Simulation summary

- CdO [Fm-3m]: SevenNet-l3i5 (machine-learned potential) θ_D^el 325.7 K; vs measured: Debye temperature = 450 K
- Sn2Nb [Fddd], on the lattice of WSn2: GGA-PBEsol θ_D^el 325.6 K
- Pd4Au [Immm]: PET-OMat-S (machine-learned potential) θ_D^el 215.4 K
- Al3GaP3As [P3m1]: PBEsol+D3(BJ) θ_D^el 444.3 K
- Al2PtSr [P21/m], on the lattice of SrFeAl2: r²SCAN θ_D^el 286.7 K
- InBSbAs [Pmm2]: PET-OMat-S (machine-learned potential) θ_D^el 217.7 K
- InSiO3 [P-31m]: r²SCAN θ_D^el 498.4 K
- NiTa3W2 [P4/mmm]: GGA-PBEsol θ_D^el 301.3 K
- Ga2As2Se3Te3 [P2/m], on the lattice of Ga2Sb2Se3Te3: rVV10 θ_D^el 151.3 K
- MoP2 [Pa-3]: MACE-MPA-0 (machine-learned potential) θ_D^el 206.8 K
- ScLuCs2Se4 [R-3m]: r²SCAN θ_D^el 227.6 K
- ZnAlAsSe [R3m]: r²SCAN θ_D^el 338.1 K
- BiYNa2Te4 [P2/m]: r²SCAN θ_D^el 194.2 K
- GaCoRhTi [F-43m]: PET-OMat-S (machine-learned potential) θ_D^el 365.4 K
- Nb2Zr2B3 [C2/m]: GGA-PBEsol θ_D^el 517.4 K
- TiIrCoAl [F-43m]: optPBE-vdW θ_D^el 415.2 K
- InGa4N2As3 [Imm2]: PET-OMat-S (machine-learned potential) θ_D^el 340.5 K
- Sn2Ir2Mg [Pmmn]: SevenNet-l3i5 (machine-learned potential) θ_D^el 209.9 K
- Sr2PdLi [P4/mmm]: vdW-DF2 θ_D^el 190.2 K
- Ag3Cu3Sn2 [Pmmm]: GGA-PBEsol θ_D^el 225.4 K
- TiBaS3 [P3m1]: GGA-PBEsol θ_D^el 283.5 K
- BiNa2Rb [Pmmn]: r²SCAN θ_D^el 133.2 K
- CsCl-type PuSe: GGA-PBEsol θ_D^el 224.3 K
- AlPtCoTi [I-4m2]: GGA-PBEsol θ_D^el 387.9 K
- Al6Nb [C2/m]: r²SCAN θ_D^el 438.6 K
- TiNaS2 [P-3m1]: GGA-PBEsol θ_D^el 462.2 K
- LaIrH6 [R-3m]: r²SCAN θ_D^el 389.6 K
- Ca2CN2H2 [P-3m1]: r²SCAN θ_D^el 411.2 K
- BiGaIr2Nb2 [I-42d]: GGA-PBEsol θ_D^el 288.7 K
- In5P2N2Sb [C2]: MACE-MPA-0 (machine-learned potential) θ_D^el 251.2 K
- Mg2GeTe4 [I-42m]: r²SCAN θ_D^el 157.0 K
- LuSe2 [C2/m]: GGA-PBEsol θ_D^el 195.0 K